crystal & space group & system & method & remark & result \\
\hline
cubic Ca₂BiO₄ & Fd3̄m, cubic & - & mBEEF & - & near-Fermi-level density of states (DOS, window half-width ≈ 0.4 eV) 0.349 states/eV per atom \\
MgGa2Al2 & I4/mmm & - & DFT-r2SCAN & doubtful & near-Fermi-level density of states (DOS, window half-width ≈ 0.4 eV) 0.252 states/eV per atom \\
Ba2Pt6SnGe & C2/m & neutral Pt interstitial, 30-atom cell & optB88-vdW & - & near-Fermi-level density of states (DOS, window half-width ≈ 0.4 eV) 0.386 states/eV per atom \\
TaCuGaAl & Pmmm & - & r2SCAN+SOC & - & near-Fermi-level density of states (DOS, window half-width ≈ 0.4 eV) 0.237 states/eV per atom \\
orthorhombic V₂FeGa & Ama2, orthorhombic & neutral vanadium on the gallium site, supercell size: 32 atoms & OFR2 & - & near-Fermi-level density of states (DOS, window half-width ≈ 0.4 eV) 0.790 states/eV per atom \\
Sc4GeN3 & P63/mmc & Sn substituting for Ge, 25% Sn & DFT-HSE06 & - & near-Fermi-level density of states (DOS, window half-width ≈ 0.4 eV) 0.146 states/eV per atom \\
monoclinic W₃Si₅C₈ & Cm, monoclinic & silicon-site gallium (GaSi) (site 5 of 5), 1 in every 10 substituted & DFT-r2SCAN & - & near-Fermi-level density of states (DOS, window half-width ≈ 0.4 eV) 0.183 states/eV per atom \\
rhombohedral Mg₅Al₉ & R3̄m, rhombohedral & - & DFT-r2SCAN & - & near-Fermi-level density of states (DOS, window half-width ≈ 0.4 eV) 0.390 states/eV per atom \\
TiMnFe2Ir2Al2 & P-4m2 & Ni substituting for Fe, 1 in 8 & DFT-r2SCAN & doubtful & near-Fermi-level density of states (DOS, window half-width ≈ 0.4 eV) 0.518 states/eV per atom; spin polarization near the Fermi level -11.49 %; net spin magnetisation per cell 22.09 Bohr magnetons; largest local magnetic moment (spin contribution) 3.539 Bohr magnetons \\
RuCo5Al6 & C2/m & - & r2SCAN+rVV10 & - & near-Fermi-level density of states (DOS, window half-width ≈ 0.4 eV) 0.265 states/eV per atom \\
monoclinic Sc₂RhGeSi & C2/m, monoclinic & neutral scandium vacancy (VSc) (6-fold site), supercell size: 30 atoms & DFT-HSE06 & - & near-Fermi-level density of states (DOS, window half-width ≈ 0.4 eV) 0.370 states/eV per atom \\
hexagonal BaPt₄In₆ & P6̄m2, hexagonal & indium-site gallium (GaIn) (12-fold site), 1 in every 18 substituted & DFT-r2SCAN & - & near-Fermi-level density of states (DOS, window half-width ≈ 0.4 eV) 0.336 states/eV per atom \\
anti-Th3P4-type Yb₄As₃ & - & neutral nitrogen in an interstitial position (Nᵢ), supercell size: 28 atoms & SCAN & - & near-Fermi-level density of states (DOS, window half-width ≈ 0.4 eV) 0.444 states/eV per atom \\
Fe3Al & Fm-3m & neutral Al-on-Fe antisite (next to 8 Fe), 32-atom cell & DFT-r2SCAN & - & near-Fermi-level density of states (DOS, window half-width ≈ 0.4 eV) 0.775 states/eV per atom; spin polarization near the Fermi level -54.53 %; net spin magnetisation per cell 55.77 Bohr magnetons; largest local magnetic moment (spin contribution) 2.683 Bohr magnetons \\
orthorhombic CaAu₂Si₂ & Fmmm, orthorhombic & - & mBEEF & - & near-Fermi-level density of states (DOS, window half-width ≈ 0.4 eV) 0.267 states/eV per atom \\
hexagonal Ta₂CSi & P6₃/mmc, hexagonal & neutral carbon on the silicon site (CSi), supercell size: 32 atoms & DFT-r2SCAN & - & near-Fermi-level density of states (DOS, window half-width ≈ 0.4 eV) 0.331 states/eV per atom \\